Simulation summary

Q: What does r²SCAN give for rhombohedral Al<sub>4</sub>As<sub>4</sub>SeZn (R3m, no. 160)?
A: The formation energy is -0.7 eV per atom.

Task: estimate the MACE-MPA-0 (machine-learned potential) result for NiCuTe (P4/nmm).
Answer: formation energy -0.1 eV per atom

Task: estimate the PBEsol result for orthorhombic GeLaNO<sub>2</sub> (Imma, no. 74).
Answer: formation energy -2.0 eV per atom

Task: estimate the r²SCAN+SOC result for tetragonal intermetallic CaLa<sub>2</sub>Li<sub>3</sub> (P4/mmm, no. 123).
Answer: formation energy 0.1 eV per atom

Task: estimate the MS2 result for PbCdSnS3 (P3m1).
Answer: formation energy -0.5 eV per atom

Task: estimate the r²SCAN result for orthorhombic intermetallic HfAu<sub>4</sub>Al (Cmmm, no. 65).
Answer: formation energy -0.5 eV per atom

Q: What does SCAN+rVV10 give for trigonal magnesium zinc sulfide (MgZn<sub>5</sub>S<sub>6</sub>) (P3m1, no. 156) (remark: doubtful: the cell isn't fully relaxed)?
A: The formation energy is -1.1 eV per atom.

Task: estimate the vdW-DF3-opt2 result for trigonal S<sub>2</sub>Te<sub>4</sub>Ti<sub>3</sub> (P3m1, no. 156).
Answer: formation energy -1.0 eV per atom

Task: estimate the HSE06 result for cubic ordered Sr<sub>0.5</sub>Ca<sub>0.5</sub>Au (Fm-3m, no. 225).
Answer: formation energy -0.7 eV per atom

Task: estimate the HSE06 result for tetragonal lanthanum copper mercury silicide (LaCu<sub>2</sub>HgSi) (I4mm, no. 107).
Answer: formation energy -0.4 eV per atom

Task: estimate the PET-MAD-S 1.6+D3(BJ) (machine-learned potential) result for BeZn3SeTe2S (Pmm2, No. 25).
Answer: formation energy -0.7 eV per atom

Task: estimate the rev-vdW-DF2 result for monoclinic Ba<sub>6</sub>S<sub>5</sub>Te (C2/m, no. 12).
Answer: formation energy -2.2 eV per atom

Q: What does optB88-vdW give for trigonal zirconium vanadium niobium nitride (ZrVNbN<sub>3</sub>) (P3m1, no. 156) (remark: doubtful: it includes the strain energy of another functional's geometry)?
A: The formation energy is -1.4 eV per atom.

Q: What does SCAN give for tetragonal tantalum zinc gallium germanide (TaZnGaGe) (I-4m2, no. 119) (remark: doubtful: it includes the strain energy of another functional's geometry)?
A: The formation energy is -0.1 eV per atom.

Task: estimate the HSE06 result for monoclinic iron gallium carbide (Fe<sub>2</sub>GaC) (C2/m, no. 12) (remark: not the ground state).
Answer: formation energy 0.4 eV per atom

Q: What does LAK give for Ni2AuAg (Fm-3m)?
A: The formation energy is 0.3 eV per atom.

Task: estimate the r²SCAN+rVV10 result for tetragonal intermetallic Fe<sub>2</sub>CoPt<sub>2</sub>Ni (P4mm, no. 99).
Answer: formation energy -0.2 eV per atom

Task: estimate the BLYP+D3(BJ) result for orthorhombic Br<sub>2</sub>O<sub>4</sub>Sr (Ccce, no. 68).
Answer: formation energy -1.0 eV per atom

Q: What does r²SCAN give for orthorhombic intermetallic Ta<sub>4</sub>CoCuAl<sub>4</sub> (Amm2, no. 38)?
A: The formation energy is -0.3 eV per atom.

Q: What does PBEsol+D3 give for orthorhombic CdMg<sub>2</sub>OTe<sub>2</sub> (C222, no. 21) (remark: doubtful: it includes the strain energy of another functional's geometry)?
A: The formation energy is -0.9 eV per atom.

Task: estimate the r²SCAN result for CsNa2As (R-3m).
Answer: formation energy -0.5 eV per atom

Task: estimate the PET-OMAD-S (machine-learned potential) result for hexagonal CHf<sub>2</sub>Si (P6<sub>3</sub>/mmc, no. 194).
Answer: formation energy -0.9 eV per atom

Task: estimate the PBEsol+D3 result for tetragonal rubidium sodium gold oxide (Rb<sub>2</sub>NaAuO) (P4/mmm, no. 123).
Answer: formation energy -0.7 eV per atom

Task: estimate the HSE06 result for rhombohedral rubidium potassium oxide (RbKO) (R-3m, no. 166).
Answer: formation energy -0.9 eV per atom

Q: What does r²SCAN+rVV10 give for tetragonal intermetallic Zn<sub>3</sub>Al<sub>2</sub> (I4/mmm, no. 139) (remark: doubtful: it includes the strain energy of another functional's geometry)?
A: The formation energy is 0.0 eV per atom.

Task: estimate the LDA result for tetragonal AgCdCuSnTe<sub>4</sub> (I-4, no. 82) (remark: doubtful: it includes the strain energy of another functional's geometry).
Answer: formation energy -0.1 eV per atom

Task: estimate the HSE06 result for orthorhombic strontium calcium iron germanide (SrCaFe<sub>4</sub>Ge<sub>4</sub>) (Cmmm, no. 65).
Answer: formation energy -0.3 eV per atom

Q: What does r²SCAN+rVV10 give for trigonal magnesium platinum zinc silicide (Mg<sub>3</sub>Pt<sub>2</sub>ZnSi<sub>2</sub>) (P3m1, no. 156)?
A: The formation energy is -0.6 eV per atom.

Q: What does MS-PBEl give for rhombohedral ordered PtSi<sub>0.75</sub>Ge<sub>0.25</sub> (R3m, no. 160)?
A: The formation energy is -0.5 eV per atom.

Task: estimate the BLYP result for CuAlO2 (I-42d).
Answer: formation energy -2.1 eV per atom

Task: estimate the rVV10 result for orthorhombic At<sub>3</sub>La (Cmcm, no. 63).
Answer: formation energy -1.5 eV per atom

Q: What does HSE06 give for rhombohedral AsCuK<sub>5</sub>Sb (R3m, no. 160)?
A: The formation energy is -0.4 eV per atom.